{"compound": "NH2(ads) on Ir(211) with an initial acetylacetonate coverage of 1.6 per nm²", "system": "1.82 nm² cell, acac: acetylacetonate", "method": "RPBE//rev-vdW-DF2", "remark": "the same calculation in rev-vdW-DF2 missed its lab check on clean surfaces; the layer has a lower arrangement that the search missed; the search may have missed a lower arrangement of the layer; the clean surface's cell may differ in width", "ΔE_ads relative to the clean surface (positive = weaker adsorption) [eV]": 0.17}
{"compound": "gas-phase oxidative addition Rh(MeCp) + Cl2 → Rh(MeCp)Cl2", "method": "CCSD(T)//ωB97X-D3(BJ)", "remark": "the same calculation in ωB97M-V missed its lab check on transition metals' reaction enthalpies", "H(products) − H(reactants) at 298 K [kJ/mol]": -478.7}
{"compound": "HfZrO4", "space_group": "Pc", "system": "Al on Zr's site next to Ga on Hf's site, polar orthorhombic phase, Hf and Zr in alternate (001) planes, charge -2", "method": "DFT-r2SCAN", "remark": "such values missed their lab check", "initial-state ΔBE(O 1s) vs. defect-free crystal (single atom at r = 0.9 Å from defect center) [eV]": -0.48, "initial-state ΔBE(O 1s) vs. defect-free crystal (single atom at r = 1.9 Å from defect center) [eV]": -0.42, "initial-state ΔBE(O 1s) vs. defect-free crystal (single atom at r = 2.4 Å from defect center) [eV]": -0.17, "initial-state ΔBE(O 1s) vs. defect-free crystal (single atom at r = 2.6 Å from defect center) [eV]": -0.21, "initial-state ΔBE(O 1s) vs. defect-free crystal (single atom at r = 2.7 Å from defect center) [eV]": -0.65, "initial-state O 1s ΔBE referenced to the defect-free host (1 atom, distance to defect center 2.9 Å, algebraic minimum over 2 nonequivalent sites at that distance) [eV]": -0.80}
{"compound": "interfacial diffusion of Al at the Mo(110)/TiN(111) coincidence interface with Ti-terminated TiN", "system": "coincidence-site match of 14:13 surface cells, θ = 0.8°, TiN strain 0.2%, -2.7%", "method": "DFT-r2SCAN", "remark": "this method missed its lab check; an idealized interface; may depend on the cell's width", "minimum activation energy over directions, referenced to bulk diffusion [eV]": -0.27, "lowest grain-boundary diffusion activation energy relative to bulk, including the segregation energy [eV]": -0.40}
{"compound": "initially bare 4H-SiC(11-20) after adsorption of 7.5 HCl per nm²", "system": "removal of one surface atom as SiCl4(g), 1.07 nm² slab cell", "method": "RPBE//r2SCAN+rVV10", "remark": "not checked against measurements; an upper bound", "ΔE_rem (minimum over sites found, any ligands supplied by the surface) [eV]": 6.65}
{"compound": "wurtzite AlN", "space_group": "P63mc", "system": "Li on Al's site next to a vacancy of N, charge -2, spin 1/2, about Cs symmetry, nucleus: Al with 3 N at 1.92 to 1.96 Å, 2.99 Å from the atom with the most spin, mean of 2 alike", "method": "PBEsol on HSE06 geometries", "site spin magnetisation (Voronoi-cell integration) [electrons]": 0.146}
{"compound": "transition state for gas-phase ligand exchange between RhCl3 and SiH(CH3)3 to give RhHCl2 and SiCl(CH3)3", "system": "triplet pathway", "method": "ωB97X-D3(BJ)", "r(Si–Cl) for the bond being formed [Å]": 2.57, "Mayer bond order of the developing silicon–chlorine bond": 0.34}
{"compound": "S at the Ir(111)/N-terminated wurtzite AlN(000-1) coincidence interface", "system": "interfacial solute density of one atom per 0.77 nm², 4:3 surface cells in coincidence at 30°, AlN side strained by 1% and 1%", "method": "RPBE", "remark": "not checked against measurements; an idealized interface, with no sites tried inside the AlN", "segregation energy at the most stable site, relative to a substitutional site in bulk Ir (negative = favorable segregation) [eV]": -2.12}
{"compound": "clean diamond(100) in the symmetric-dimer (2×1) structure", "system": "O atom (bonded to C, and to C of the surface; accepting an H bond from O) of intact adsorbed acetylacetone (enol), adsorbate coverage of 0.99 per nm²", "method": "r2SCAN on r2SCAN+rVV10 geometries", "remark": "at best metastable, as a reacted form is lower", "initial-state Bader charge of O (no core hole) [e]": -1.07, "QTAIM charge of O in the presence of the core hole, including the hole's charge [e]": -0.64, "increase in the adsorbate's Bader electron population with the core hole (an overestimate of the charge transfer)": 0.42}
{"compound": "amorphous gallium zinc oxide with an atomic Ga:Zn ratio of 5:1", "system": "Ga atom (bonded to 4 O; 2.74 Å from the defect) at interstitial H (charge +1; as a hydroxyl; nearest metals Ga at 2.4 Å, Ga at 2.5 Å, Ga at 2.7 Å, Ga at 3.1 Å and Ga at 3.4 Å)", "method": "DFT-r2SCAN", "remark": "such values missed their lab check; a learned potential made the glass; includes a lasting rearrangement of the glass; the sign means little, as η is near 1", "gallium-71 quadrupolar coupling C_Q [MHz]": -15.7, "electric-field-gradient (EFG) asymmetry η": 0.94}
{"compound": "fluorinated monoclinic HfO2(-111), with 18.3 F per nm²", "system": "C atom (bonded to H, 2 C and Hf; one of 5 alike) of intact adsorbed HfCp(NMe2)3, coverage 0.76 per nm²", "method": "HSE06 ΔSCF on r2SCAN+rVV10 geometries", "remark": "its lab check passed, but had no case like this; the surface is metastable, as it has a lower form; a bond of the surface opens", "EB(C 1s) (adsorbate-free surface E_vac = 0, calibrated to one experimental line) [eV]": 291.38}
{"compound": "W (wolfram)", "space_group": "Im-3m", "system": "randomly distributed substitutional I on W sites, N_defects/N_sites = 3.0/100", "method": "LDA on PBEsol geometries", "density of states at the Fermi level [states/(eV atom)]": 0.47}